DFT results

Calculations on the (11-20) surface of As1 Ga1 In3 Sb3 [R3m] (6.7 Å thick film) with DFT-r2SCAN yield an electron affinity (EA) of 4.45 eV.